crystal & space group & system & theory & remark & result \\
\hline
alpha-quartz SiO$_2$ & - & Sn at the Si position adjacent to As at the Si position, charge +1, atom: As with 4 O at 1.67 to 1.69 Å, part of the defect & PBEsol ΔSCF on r2SCAN geometries & such values missed their lab check & As 3d core-level binding energy shift relative to substitutional As on the Si site in charge state +1 -0.29 eV \\
otherwise clean Si(001)-2×1, with its top layer of Ge & - & reaction CH(CH3)2* → H* + C3H6(g) (β-hydride elimination; the group's β H atom goes to a surface Ge atom that is two bonds from its site) at the two atoms of one dimer (Ge-CH(CH3)2 and Ge-H), periodic cell with a 2.36 nm² cross section & r2SCAN+rVV10 & not checked against measurements; a spin crossing wasn't calculated; a state with two lone dangling bonds may have a lower, spin-polarized form & activation energy E$_a$ 1.75 eV; reverse barrier from the adsorbed products 0.70 eV; largest energy rise from any state to any later state along the reaction coordinate, including product desorption 1.90 eV \\
adsorbate-free Pt(111) & - & one impact of a neutral 6.8 eV Xe atom, incident at 30° from the normal, on a line that passes 0.61 Å from Pt at the top and 0.42 Å from Pt 2.3 Å below the top, slab at 0 K, depths below the host's highest atom, negative above it & r2SCAN molecular dynamics & one trajectory, not a mean & substrate kinetic energy E$_k$ at 1.3 fs 0.00 eV; substrate kinetic energy E$_k$ at 24 fs 0.00 eV; substrate kinetic energy E$_k$ at 44.4 fs 0.00 eV; substrate kinetic energy E$_k$ at 65 fs 0.00 eV; substrate kinetic energy E$_k$ at 86.6 fs 0.06 eV; substrate kinetic energy E$_k$ at 113.2 fs 1.10 eV \\
Cl-passivated Si(111) slab, one Cl per top Si atom, with 5.2 Cl per square nanometre adsorbed on it & - & lateral cell area of 1.15 nm² & r2SCAN+rVV10 & a rebuilt layer, which a real surface needn't reach; from a provisional projection & average Cl–Si ICOHP of added Cl bonded to 1 Si -6.82 eV; average Cl–Si ICOBI of added Cl atoms coordinated to 1 Si 0.86 \\
adsorbed NiF$_2$ on Ni/Si-terminated NiSi(111) & - & - & detailed balance with unit sticking on optB88-vdW//rev-vdW-DF2 & the same calculation in rev-vdW-DF2 missed its lab check on binding energies; some starts fell apart, so it may be short-lived & lg(k$_{des}$/s⁻¹) at T = 200 °C -28.8; lg(k$_{des}$/s⁻¹) at T = 300 °C -20.8; lg(k$_{des}$/s⁻¹) at T = 400 °C -15.2 \\
surface reaction Ir(CH$_2$CHCH$_2$)(CO)$_2$_ads → Ir(CO)$_2$_ads + CH$_2$CHCH$_2$_ads at the Al/Ir-terminated (110) surface of IrAl & - & - & RPBE//rev-vdW-DF2 & - & forward activation barrier from the adsorbed reactant 1.11 eV \\
amorphous indium gallium zinc oxide with an atomic ratio of In:Ga:Zn = 1:3:2 & - & O atom (neighbours Zn at 1.90 Å (which has 4 O), Zn at 1.90 Å (5 O), Zn at 1.98 Å (4 O), Ga at 2.26 Å (5 O); 3.98 Å from the defect) with the most spin in its sphere at interstitial H (charge 0; as H on metal; nearest metals Zn at 1.6 Å, In at 2.2 Å, Ga at 2.5 Å, Ga at 3.1 Å and Ga at 3.2 Å) & r2SCAN meta-GGA & a learned potential made the glass; the structure isn't a minimum in HSE06; this form is never the stable one in HSE06 & s-projected atomic spin population (PAW sphere) 0.003 electrons; p-projected spin density integrated over the atomic PAW sphere 0.159 electrons \\
B-O bond-breaking reaction in wet etching of borosilicate glass (modeled as a BF$_2$-OSi(OH)$_3$ cluster) by aqueous OH⁻ & - & 3 additional explicit water molecules, 1 M etchant, associative mechanism & r2SCAN-D4/SMD//B3LYP-D4 & this method missed its lab check; rough, as its top isn't a saddle & Gibbs energy of activation at 25 °C taken as the largest increase from the reactants or any preceding minimum 88.7 kJ mol⁻¹; log10 of the reaction rate per bond in 1/s from the Eyring equation at 25 °C with 1 M etchant -2.7 \\
ruthenium interstitial in amorphous HfO$_2$ & - & charge q = 0, average of all cells & HSE06 on r2SCAN geometries & not checked against measurements; a learned potential made the glass; a lower path may be missing & E$_m$ (10 Å, from lowest-energy site) 3.21 eV \\
3C-SiC & - & Cd at the C position & DD-RSH-CAM & a further charge may be stable & q$_{max}$ (stable charge states) 4 e; minimum stable charge state 0.00 e \\
unimolecular decomposition IO$_2$⁻ → O⁻ + IO in vacuum & - & - & ωB97M-V//ωB97X-D3(BJ) & not checked against measurements; unsure, as CCSD(T) disagrees & dissociation energy D_0 3.38 eV \\
amorphous In-Ga-Zn oxide (In:Ga:Zn = 1:1:2) & - & H atom (of a hydroxyl; nearest O at 0.983 and 1.86 Å; its O has Ga at 1.88 Å (which has 4 O), Zn at 1.99 Å (3 O)) at an O vacancy holding two H (charge +2; as one H on metal and a hydroxyl; the missing O was bonded to 2 In and 2 Zn; nearest metals Zn at 1.8 Å, In at 2.1 Å, In at 2.4 Å, Zn at 3.0 Å and Ga at 3.4 Å) & r2SCAN meta-GGA & such values missed their lab check, which had only other elements; a learned potential made the glass & ²H quadrupole coupling constant C_Q 0.242 MHz; quadrupolar asymmetry parameter η$_Q$ 0.07 \\
rupture of the Si–N linkage upon H$_2$PO$_4$⁻ attack on Si(NH$_2$)$_3$–N(SiH$_3$)$_2$ (a molecular model of silicon nitride) in aqueous media & - & 3 additional explicit water molecules, 1 M etchant, associative mechanism & ωB97M-V/C-PCM//B3LYP-D4 & this method missed its lab check & ΔG(separated reactants → reactant complex) at 25 °C 18.3 kJ mol⁻¹; G(TS1) − G(separated reactants) for Si–O formation at 25 °C 50.8 kJ mol⁻¹; ΔG for forming the first intermediate, an adduct, from the separate reactants at 25 °C -4.7 kJ mol⁻¹; G$_{rel}$ of the 2nd TS (H transfer, 25 °C, reference: reactants at infinite separation) 25.8 kJ mol⁻¹; ΔG(separated reactants → adduct Int2) at 25 °C 35.2 kJ mol⁻¹; ΔG(TS3, Si–N cleavage) vs. separated reactants at 25 °C 36.4 kJ mol⁻¹ \\
Cl on O's site in amorphous InGaZnO4 & - & - & DD-PBE0 & a learned potential made the glass; not checked against measurements & SD over sites of the energy of incorporation from ½Cl$_2$ into an existing oxygen vacancy (charge 0 before, +1 after, Fermi level at the conduction band edge) 0.57 eV; SD over sites of the energy of incorporation from ½Cl$_2$ into an existing oxygen vacancy (charge +2 before, +1 after, Fermi level at the conduction band edge) 0.56 eV \\
Nb & Im$\bar{3}$m & P_Nb at the (112) CTB, after shear displacement parallel to the boundary plane, starting from the ideal structure & r2SCAN meta-GGA & - & Bader charge on P at the site closest to the fault plane -1.41 e; distance between phosphorus and its closest atom, for P on the site nearest the fault plane 2.732 angstrom; Q$_{Bader}$(P), far from the fault -1.41 e; d$_{NN}$(P) far from the fault 2.8 angstrom; relaxation volume Ω$_{rel}$ in the bulk-like region distant from the fault -7.2 Å³ \\
surface reaction COOH_ads → CO_ads + OH_ads at the Al/Sc-terminated (111) surface of Al$_3$Sc & - & - & RPBE//rev-vdW-DF2 & not checked against measurements & reaction energy for separately adsorbed reactants and products -1.15 eV \\
amorphous In-Ga-O with In:Ga = 1:1 & - & O atom (neighbours Ga at 1.83 Å (which has 4 O), Ga at 1.92 Å (4 O), In at 2.12 Å (5 O); 3.94 Å from the defect) at an O vacancy (charge +2; the missing O was bonded to 1 In and 2 Ga; nearest metals Ga at 1.7 Å, Ga at 1.8 Å, In at 2.1 Å, Ga at 3.0 Å and Ga at 3.2 Å) & r2SCAN meta-GGA & not checked against measurements; a learned potential made the glass; without the cell's charged background, about 0.2 eV higher per unit of positive charge; with the core hole its sign may differ & O 1s binding energy shift in the initial-state approximation, relative to the O mean in the pristine film 0.33 eV; change in the atom's initial-state O 1s binding energy on introducing the defect 0.46 eV \\
Si3Ge (P-4m2) with In on 4.17% of the Si sites (1.5×10²¹ cm⁻³) & - & ordered alloy, periodic array of neutral dopants, site beside 2 Si and 2 Ge, at the undoped r2SCAN lattice, site symmetry mm2, no spin-orbit coupling & r2SCAN meta-GGA & not checked against measurements; another form is close in energy, and other methods may prefer it; the mass is rough, as the band is strongly mixed & Fermi velocity relative to that of the undoped band, corrected for supercell zone folding 0.98 \\
the 180° domain wall on (10-10) in wurtzite Al0.833Ga0.167N & - & the zigzag inversion boundary IDB*, one random arrangement of 216 sites & r2SCAN+rVV10 & - & mean Al bond length in the bulk-like region of a domain 1.890 angstrom; mean Ga bond length in the bulk-like region of a domain 1.942 angstrom; d$_{mean}$(Al) at the domain wall 1.884 angstrom; d$_{mean}$(Ga) at the domain wall 1.937 angstrom \\
amorphous In-Ga-Zn oxide (In:Ga:Zn = 1:3:6) & - & O atom (of a hydroxyl; neighbours Ga at 2.01 Å (which has 4 O), Zn at 2.07 Å (4 O), In at 2.27 Å (5 O); H at 1.013 Å; 1.01 Å from the defect) at interstitial H (charge +1; as a hydroxyl; nearest metals Ga at 2.4 Å, In at 2.6 Å, In at 2.6 Å, Zn at 2.7 Å and Zn at 2.9 Å) & LAK on r2SCAN geometries & such values missed their lab check; a learned potential made the glass; the sign means little, as η is near 1 & ¹⁷O quadrupole coupling constant (C_Q) -3.99 MHz; quadrupolar asymmetry parameter η$_Q$ 0.98 \\
bare Cu(111) slab & - & surface Cu atom (bonded to 9 Cu, and to C of the adsorbate; 0.1 Å above the adsorbate-free surface's top heavy atom; one of 3 alike) beside the adsorbed product of the step SiMe3* → SiMe2* + Me* (earlier: SiMe3(NMe2) dissociates at its bond to NMe2), surface concentration Γ = 1.14 nm⁻² & r2SCAN+rVV10 & the product may have lower forms & shortest Cu–Cu bond length 2.50 angstrom; longest Cu–Cu bond length 2.56 angstrom; Cu–C bond length to the adsorbate 2.22 angstrom \\
wurtzite AlN & P6$_3$mc & interstitial H adjacent to a N vacancy defect, charge 0, Cs symmetry, local vibrational mode: the highest of 3, an asymmetric Al-H-Al stretch & RPBE at r2SCAN's lattice & rough, as the stretch pulls hard on its neighbours & harmonic wavenumber 2158 cm⁻¹ \\
ligand-exchange pathway from NbCl$_5$ + SiH$_2$Cl$_2$ to NbHCl$_4$ + SiHCl$_3$ in the gas phase & - & - & r2SCAN-D4//ωB97X-D3(BJ) & not checked against measurements & 298 K reaction enthalpy 17.4 kJ mol⁻¹ \\
reaction of HF with SiH(SiH$_3$)$_3$ in water to give SiF(SiH$_3$)$_3$ and H$_2$ & - & undissociated species, c = 1 mol/L, pure H2O as implicit solvent only & ωB97M-V/C-PCM//B3LYP-D4 & checked against only a few measurements & change in Gibbs energy on reaction at 25 °C -70.2 kJ mol⁻¹ \\